[DFT (PBEsol)] (110)-oriented AsGa3Sb2 surface (Cmc21), 12.4 Å slab: ionization potential (IP) = 4.71 eV
[DFT (PBEsol)] NNbTa (P3m1): mean atomic volume = 13.3 Å³/atom
[PET-MAD-S 1.6 (machine-learned potential)] (100)-oriented ordered Cs0.5Li0.5Br surface (P4/nmm), 7.8 Å slab: surface energy per unit area = 0.20 J m⁻²
[DFT (PBE)] (010)-oriented AuCuSn2 surface (Imm2), 5.2 Å slab: DOS near EF (about ±0.2 eV) = 0.592 states/eV per atom
[r²SCAN+D3(BJ)-ATM] AsPSnZn (Cc), neutral O at an interstitial site (O_i), 32 atoms per supercell, pure elements as reference (remark: doubtful: it includes the strain energy of another functional's geometry): defect formation energy = -1.50 eV
[PBEsol0] AlN (F-43m): calculated energy gap = 5.19 eV; vs measured: band gap = 5.34 eV (zincblende)
[vdW-DF-C09] (001)-oriented rutile HfO2 surface, 9.7 Å slab: calculated direct band gap = 3.913 eV; vs measured: bulk HfO2 (phase not stated): smallest direct gap = 5.9 eV
[DFT (PBEsol)] Al3BNP3 (Amm2): bulk modulus K = 119 GPa